DFT results

formula & theory & remark & E$_{th}$ (thermochemical, 0 K) [eV] \\
\hline
gas-phase dissociative electron attachment e⁻ + Zr(vinyl)Cl3 → Zr(vinyl)Cl2 + Cl⁻ & CCSD(T)//ωB97X-D3(BJ) & not checked against measurements & 1.38 \\
electron-induced dipolar dissociation of gaseous SbOBr$_3$ into O⁻ and SbBr$_3$⁺ & r²SCAN-D4//ωB97X-D3(BJ) & not checked against measurements & 10.55 \\
electron-induced dipolar dissociation of gaseous LuCl$_2$ into Cl⁻ and LuCl⁺ & CCSD(T)//ωB97X-D3(BJ) & not checked against measurements & 7.94 \\
gas-phase dissociative electron attachment e⁻ + InMe(NH2) → InMe + NH2⁻ & PBE0-D3(BJ)//ωB97X-D3(BJ) & not checked against measurements & 1.08 \\